Calculated properties

Calculations on YSc₂Au₄In in R3̄m, no. 166 with r2SCAN yield a volume of 20.5 Å³ per atom.